First-principles data

According to optPBE-vdW, a neutral zinc vacancy (V(Zn)) (5-fold site) in GaZn3Ca2Ge4 (P-4m2, no. 115) (30-atom cell, from the pure elements) (remark: doubtful: it includes the strain energy of another functional's geometry) has a ΔEf of -0.02 eV.